Computed values

Sr2Pt3AgGe4 in No. 115; r²SCAN; electrons per atom (filled shells, Ge 4p): 3.1; band centre from the Fermi level (filled shells, Ge 4p): -3.36 eV
Ag5SbS4 in Cmc21; r²SCAN; electrons per atom (filled shells, Ag 4d): 9.8; band centre from the valence band top (filled shells, Ag 4d): -3.62 eV; electrons per atom (filled shells, Sb 5s): 1.8; band centre from the valence band top (filled shells, Sb 5s): -8.95 eV; electrons per atom (filled shells, Sb 5p): 2.5; electrons per atom (filled shells, S 3p): 4.8
Ba3EuRu2O9 in No. 194; r²SCAN; electrons per atom (filled shells, Ba 5p): 5.9; band centre from the Fermi level (filled shells, Ba 5p): -12.68 eV; electrons per atom (filled shells, Eu 5d): 1.3; band centre from the Fermi level (filled shells, Eu 5d): -4.09 eV; electrons per atom (filled shells, Eu 4f): 6.3; band centre from the Fermi level (filled shells, Eu 4f): -0.84 eV
C14H14BrNO4 in No. 4; r²SCAN+rVV10; electrons per atom (filled shells, C 2p): 2.7; band centre from the valence band top (filled shells, C 2p): -5.11 eV; electrons per atom (filled shells, H 1s): 0.7; band centre from the valence band top (filled shells, H 1s): -5.49 eV; electrons per atom (filled shells, O 2p): 4.4; band centre from the valence band top (filled shells, O 2p): -4.25 eV
ScRhPtSn in No. 216; r²SCAN; electrons per atom (filled shells, Sc 3d): 1.8; band centre from the Fermi level (filled shells, Sc 3d): -3.03 eV; electrons per atom (filled shells, Rh 4d): 8.6; band centre from the Fermi level (filled shells, Rh 4d): -2.48 eV; electrons per atom (filled shells, Pt 5d): 9.0; band centre from the Fermi level (filled shells, Pt 5d): -3.96 eV
SmCu2Ge2 in No. 139; r²SCAN; electrons per atom (filled shells, Ge 4p): 3.2; band centre from the Fermi level (filled shells, Ge 4p): -3.47 eV
La2Ni3Rh in No. 166; r²SCAN; electrons per atom (filled shells, Rh 4d): 8.3; band centre from the Fermi level (filled shells, Rh 4d): -2.69 eV
La3IrIn in No. 11; r²SCAN; electrons per atom (filled shells, In 5s): 1.2; band centre from the Fermi level (filled shells, In 5s): -5.42 eV; electrons per atom (filled shells, In 5p): 2.3; band centre from the Fermi level (filled shells, In 5p): -1.32 eV